Formula  Symmetry  System  Functional  Remark  Result
bond scission of adsorbed CH2OH that gives HCHO* and H* on rhodium (100)  -  -  harmonic transition-state theory on rev-vdW-DF2  this method missed its lab check on barriers  log₁₀ of the forward rate constant k_f (s⁻¹) at 200 °C 8.7; log₁₀ of the forward rate constant k_f (s⁻¹) at 300 °C 9.4; log₁₀ of the forward rate constant k_f (s⁻¹) at 400 °C 10.0; log10 k_b (s⁻¹ per site, unit coverages) at 300 °C 3.9
an O vacancy near the interface of HfO2/SiO2 on Si(001) (model 2)  -  0.5 Å into the amorphous SiO2 from interface 1, the upper (001) face of Si against SiO2, total charge 0, reaction: Si-Si + H2O → Si-OH + H-Si  RPBE  one path at one site in one model; the bonds that change differ from those named; not checked against measurements  E_a,fwd 2.52 eV; energy of the transition state relative to the final state 1.99 eV; energy of reaction (final minus initial state) 0.53 eV
elementary step N2O* ⟶ N2* + O* on an Ir(111) surface precovered with hexafluoroacetylacetonate at 1.9 nm⁻²  -  1.61 nm² cell, hfac: hexafluoroacetylacetonate  optB88-vdW//rev-vdW-DF2  the same calculation in rev-vdW-DF2 missed its lab check on clean surfaces' barriers; the clean surface's cell may differ in width; the top lies below the separated reactants or products  difference in gas-referenced transition-state energy between the covered and clean surfaces (covered − clean) 0.09 eV
rearranged form of amorphous Si3N4 with NH2 and NH, after replacing 1.7 NH2 per nm² by Br  -  reaction NH2(surface) + HBr(g) → Br(surface) + NH3(g), 1.16 nm² cell  rev-vdW-DF2//r²SCAN+rVV10  not checked against measurements; its edge-sharing tetrahedra may be unusually reactive; one patch of a glass that a learned potential made; the starting surface has a lower form  average reaction energy from 0.9 per nm² to this coverage -0.34 eV
bare Ru(10-10) surface  -  ordered monolayer of the carboxylic acid C5H10O2 (R-COOH → RCOO* + ½ H2, R = butyl)  optB88-vdW on rev-vdW-DF2 geometries  this kind of calculation missed its lab check  more stable of the coverages 3.49 and 4.36 by energy per molecule 4.36 molecules/nm²
missing arsenic atom near the interface of In0.5Al0.5As coherently grown on In0.5Ga0.5As(001)  -  In0.5Ga0.5As side of interface 2, d = 9.5 Å, NN = 2 Ga + 2 In  HSE06 hybrid DFT  one site in one model; a metastable level; this method missed its lab check  optical (vertical) defect level for charge +3 → +2, referenced to the valence band edge of In0.5Ga0.5As 0.51 eV; lattice relaxation energy following the vertical +3 → +2 transition 0.51 eV; offset ΔQ of the potential energy minima in the configuration coordinate diagram, +3/+2 10.1 amu^½ Å
wurtzite GaN  P63mc  interstitial Be, charge +2, atom: N with 1 Be at 1.68 Å and 4 Ga at 2.03 to 2.10 Å, 1.7 Å from the defect  r²SCAN ΔSCF  such values missed their lab check  N 1s core-level shift relative to the perfect crystal 1.39 eV; initial-state component of the nitrogen 1s XPS chemical shift, referenced to the defect-free host 1.44 eV; ΔE_B(N 1s) due to final-state effects (vs. the pristine host) -0.05 eV
bare Pt(111) surface  -  ordered monolayer of the carboxylic acid C12H24O2 (R-COOH → RCOO* + ½ H2, R = undecyl), areal density 3.75 nm⁻², 1-molecule supercell  optB88-vdW on rev-vdW-DF2 geometries  not checked against measurements  monolayer formation energy per molecule from the uncoated substrate and the vapor (negative values favorable) -1.51 eV
the aqueous oxidation of the Si-H bond of Si(GeH3)3-H (a cluster model of SiGe) by peracetic acid  -  3 further explicit waters, etchant at 1 mol/L, an alternative to the lowest path found, multistep oxidation  r²SCAN-D4/SMD//B3LYP-D4  this method missed its lab check  overall free-energy barrier ΔG‡ (25 °C, largest climb from the reactants or any earlier minimum) 92.5 kJ/mol
zinc-blende AlP  -  vanadium incorporated on the aluminum sublattice  r2SCAN meta-GGA  -  distance between V and its nearest neighbor P in the +1 charge state 2.35 Å; magnitude of the V displacement from its lattice site for defect charge +1 0.06 Å; distance between V and its nearest neighbor P in the 0 charge state 2.39 Å; magnitude of the V displacement from its lattice site for defect charge 0 0.05 Å; distance between V and its nearest neighbor P in the -1 charge state 2.42 Å; magnitude of the V displacement from its lattice site for defect charge -1 0.08 Å
MoP  P-6m2  suspended (0001)-oriented film, 3.02 nm in thickness,, conduction along [1-100] at 300 K, ordered array of 5.5 oxygen adatoms per nm² on the upper face of 19 atomic layers ending in molybdenum on both sides  PBEsol on rescaled r²SCAN geometries  not checked against measurements  width-normalized ballistic conductance 22.3 G₀/nm; Sharvin conductance per unit area 0.577 ×10¹⁵ S/m²; ballistic conductance per area normalized to the bulk value 0.931; σ/σ_bulk in the constant relaxation time approximation with τ = τ_bulk 0.655; ballistic conductance ratio G/G_clean (same crystallographic direction) 0.919
low-cristobalite SiO2 (101) facet terminated by single silanols at 4.9/nm²  -  C atom (in C6H20HfN3O3Zr; bonded to 3 H and N; one of 6 alike) of the adsorbed product of the step Hf-O-H* + Zr(NMe2)4 → Hf-O-Zr(NMe2)3* + HNMe2 (earlier: HfCl4 binds at O-H and loses Cl as HCl, then H2O replaces the grafted group's Cl with OH, releasing HCl (three times)), areal coverage of 0.61 per square nanometer  r²SCAN ΔSCF on r²SCAN+rVV10 geometries  not checked against measurements; the product may have lower forms  ΔE_B C 1s relative to Zr(NMe2)4 in the gas phase, C with 3 H and N neighbours, averaged over 8 atoms -0.13 eV; initial-state part of the C 1s shift (relative to C bonded to 3 H and N in gaseous Zr(NMe2)4, a mean over 8 such atoms) 0.49 eV; screening contribution to the C 1s CLS vs. C bonded to 3 H and N in gas-phase tetrakis(dimethylamido)zirconium, mean of 8 such atoms -0.62 eV
Al2O3 on (0001)-oriented GaN  -  O atom (bonded to 1 H at 0.99 Å and 2 Al at 1.86 to 1.87 Å; bonded to the added H; 1.3 Å into the amorphous Al2O3 from the interface at the N face (000-1) of GaN) at interstitial H (charge +1; 2.1 Å into the amorphous Al2O3 from the interface at the N face (000-1) of GaN) in a stack  PBEsol ΔSCF on HSE06 geometries  atoms' shifts narrowly missed their lab check; one small model of the interface; the glass has partly ordered; includes a wider rearrangement of the stack  O 1s binding energy shift relative to the average inside the defect-free amorphous Al2O3 1.81 eV; initial-state O 1s CLS vs. the mean line of the defect-free a-Al2O3 interior 1.80 eV; screening contribution to the O 1s binding-energy shift with respect to the average inside the a-Al2O3 without the defect 0.01 eV
short-circuited Al/PbZr0.5Ti0.5O3/Al heterostructure (tetragonal P4mm film, all layers (001)-oriented)  -  16 cation planes thick, ending in (Zr,Ti)O2 below and PbO above, ordered alloy, fcc Al strained to fit the film, abrupt single-domain model, polarized away from the top interface, planes counted from the interface that the polarization points away from  r²SCAN+rVV10  not checked against measurements  mean net Bader charge on the cations of cation layer 7 1.40 e; mean net Bader charge on the cations of cation layer 8 2.46 e; mean net Bader charge on the cations of cation layer 9 1.40 e; mean net Bader charge on the cations of cation layer 10 2.46 e; mean net Bader charge on the cations of cation layer 11 1.40 e; mean net Bader charge on the cations of cation layer 12 2.46 e
freestanding (001)-oriented tetragonal ZrO2 (P42/nmc) thin film with a thickness of 6 cation layers  -  indexed with a = 3.6 Å, b = 3.6 Å, c = 5.2 Å, coverage of 1 NH3 per 26 Å² on each surface  r²SCAN+rVV10  not checked against measurements; the film left that phase as it relaxed, and what it became depends on the search  mean cation–NH3 bond distance for 1-fold coordinated NH3 at the surface 2.39 Å; mean net Bader charge of NH3 attached to 1 cation at the surface 0.05 e; average bond length of 2-fold coordinated surface O 2.04 Å; mean Bader charge of 2-coordinate oxygen at the surface -1.30 e; average bond length of 3-fold coordinated surface O 2.07 Å; mean Bader charge of 3-coordinate oxygen at the surface -1.31 e
alpha-Al2O3  R-3c  Re on Al's site, net spin 2 μB at charge 0 and 1 μB at charge -1  DD-r²SCAN  such barriers missed their lab check, and real ones can be far lower  classical e⁻ capture barrier (CCD curve crossing, q_initial = 0) 0.88 eV; Marcus barrier for electron capture in charge state 0 0.67 eV